{"compound": "Sc4RhPd2Au", "space_group": "R-3m", "method": "r²SCAN", "mean Bader effective charge QB of Sc [e]": 1.61, "mean Bader effective charge QB of Rh [e]": -1.77, "mean Bader effective charge QB of Pd [e]": -1.48, "mean Bader effective charge QB of Au [e]": -1.69}
{"compound": "rhombohedral LiBi(BO₃)₂", "space_group": "No. 148", "method": "r²SCAN", "mean Bader effective charge QB of Li [e]": 0.92, "mean Bader effective charge QB of Bi [e]": 2.68, "mean Bader effective charge QB of B [e]": 2.42, "mean Bader effective charge QB of O [e]": -1.41}
{"compound": "AuGe2Se2", "space_group": "C2/m", "method": "r2SCAN+rVV10", "mean Bader effective charge QB of Au [e]": -0.36, "mean Bader effective charge QB of Ge [e]": 0.71, "mean Bader effective charge QB of Se [e]": -0.53}
{"compound": "rhombohedral Mg₄PtCu₂", "space_group": "No. 166", "method": "r²SCAN", "mean Bader effective charge QB of Mg [e]": 1.52, "mean Bader effective charge QB of Pt [e]": -2.56, "mean Bader effective charge QB of Cu [e]": -1.75}